DFT results

[hybrid DFT (HSE06)] Ba9Zr8SnO27 in P-31m: calculated E_gap = 4.9 eV
[hybrid DFT (HSE06)] spinel MnCr2S4 in Fd-3m: calculated E_gap = 2.2 eV